Computed values

## WCaNa₄N₄ (space group Cm, No. 8)
DFT (r2SCAN) results
calculated minimum vertical gap between the valence and conduction bands: 1.79 eV
calculated band gap in the presence of spin-orbit coupling: 1.61 eV

## Rh₂BaSe₄ (space group P2₁/m, No. 11)
hybrid DFT (HSE06) results
calculated minimum vertical gap between the valence and conduction bands: 1.95 eV
calculated band gap in the presence of spin-orbit coupling: 1.68 eV